[r2SCAN meta-GGA] Sn2AuMgSr (I-4m2): product of resistivity and electron mean free path along the least favourable axis = 28.0 ×10⁻¹⁶ Ω m²
[r2SCAN meta-GGA] Ba3Ni2Zn4 (C2/m): cell volume per atom = 25 Å³/atom
[r2SCAN+U+rVV10] CrTl2KCl6 (P21/c): nearest-neighbour Cr–Cl distance = 2.36 Å, nearest-neighbour K–Cl distance = 2.98 Å, nearest-neighbour Tl–Cl distance = 3.15 Å
[r2SCAN meta-GGA] Ag5Cu (P4/mmm): ε_1 at 633 nm = -16, imaginary part of the dielectric function at 633 nm = 1.5
[r2SCAN meta-GGA] Ni10TbSi2 (P4/nmm): imaginary part of the interband dielectric function at 0.5 eV = 91, imaginary part of the interband dielectric function at 0.75 eV = 65, imaginary part of the interband dielectric function at 1 eV = 46, imaginary part of the interband dielectric function at 1.25 eV = 34, imaginary part of the interband dielectric function at 1.5 eV = 28, imaginary part of the interband dielectric function at 2 eV = 23
[r2SCAN meta-GGA] Ba3YbRu2O9 (P63/mmc): main component V_zz of the EFG tensor at Ru = -8.76 ×10²¹ V/m², EFG asymmetry (Ru) = 0.00, Ru NQCC (absolute value) = 97.4 MHz, highest ν_NQR(Ru) = 29.2 MHz
[r2SCAN+rVV10] Fr2RbScI6 (Fm-3m): electron density-of-states effective mass = 6.5 m0, effective density of states in the conduction band at 300 K = 4.2e+20 cm^-3, energy offset of the second conduction band from the first = 0.00 eV, effective hole mass = 1.7 m0, hole DOS mass m_dh = 6.5 m0, effective DOS N_v (T = 300 K) = 4.1e+20 cm^-3
[r2SCAN meta-GGA] AgZnIn (P3m1): theoretical energy gap = 0.0 eV
[r2SCAN meta-GGA] InK3O3 (P-1): main component V_zz of the EFG tensor at In = 16.5 ×10²¹ V/m², EFG asymmetry (In) = 0.65, In NQCC (absolute value) = 308 MHz, highest ν_NQR(In) = 49.5 MHz
[r2SCAN meta-GGA] TlPd5As (P4/mmm): volume-specific absorption cross-section σ_abs/V of a small sphere in H₂O (400–700 nm) = 18 μm²/μm³, volume-specific absorption cross-section σ_abs/V of a small sphere in H₂O (700–1350 nm) = 3.7 μm²/μm³
[r2SCAN+U] MnCoNiLi3O6 (C2): effective mass of electrons = 5.30 m0
[r2SCAN meta-GGA] AlIn3Ba4 (Pmm2): Bader volume averaged over Ba sites = 34.8 Å3, Bader volume averaged over In sites = 47.6 Å3, Bader volume averaged over Al sites = 43.2 Å3
[r2SCAN meta-GGA] BaZn2Ge2 (I4/mmm): elastic stiffness constant C11 = 109 GPa, elastic stiffness constant C12 = 30.4 GPa, elastic stiffness constant C13 = 40.3 GPa, elastic stiffness constant C33 = 94.4 GPa, elastic stiffness constant C44 = 45.4 GPa, elastic stiffness constant C66 = 42.1 GPa
[r2SCAN meta-GGA] Zn3Au2 (P-3m1): cell volume per atom = 17 Å³/atom
[r2SCAN meta-GGA] Sn2In8Pd (C2/m): reflectivity (450 nm) = 81 %, reflectivity (550 nm) = 81 %, reflectivity (633 nm) = 80 %, reflectivity (650 nm) = 80 %
[r2SCAN meta-GGA] Sn2Ag2Mg2La (R-3m): Bader volume averaged over La sites = 25.3 Å3, Bader volume averaged over Mg sites = 6.8 Å3, Bader volume averaged over Ag sites = 27.1 Å3, Bader volume averaged over Sn sites = 34.7 Å3
[r2SCAN meta-GGA] Sc3SbN2 (P63/mmc): density of states at the Fermi level = 0.40 per eV per atom
[HSE06 hybrid DFT] KSrN3H6 (P21/c): theoretical energy gap = 3.5 eV
[r2SCAN+rVV10] Bi2ZnSr2 (Cmc21): splitting of the top two valence bands = 0.00 eV
[r2SCAN meta-GGA] Ca2AuZnN (P21/m): shear modulus G = 26.4 GPa, modulus of elasticity in tension = 69.4 GPa, ν = 0.31, calculated density = 6.16 g cm⁻³, K = 62.0 GPa, elastic anisotropy (universal index) = 0.87
[r2SCAN meta-GGA] GaCu2Ni9 (P4/mmm): local magnetic moment on Cu = 0.03 μB
[r2SCAN+rVV10] Mg2Ba3P4 (C2/m): main component V_zz of the EFG tensor at Mg = -0.90 ×10²¹ V/m², EFG asymmetry (Mg) = 0.89, Mg NQCC (absolute value) = 4.33 MHz, highest ν_NQR(Mg) = 1.17 MHz
[r2SCAN+U] CuMg14MnO16 (Pmmm): theoretical E_g (insulating spin channel) = 3.35 eV
[r2SCAN meta-GGA] AlNi5Sc6 (Cmmm): free-carrier plasma energy without interband screening = 4.69 eV, unscreened plasma energy (minimum over polarisation directions) = 4.38 eV, lowest plasmon frequency = 13.85 eV, solar energy absorption of an opaque layer = 43 %, visible transmittance T_vis at a film thickness of 10 nm = 41 %, width of the hyperbolic frequency range = 0.00 eV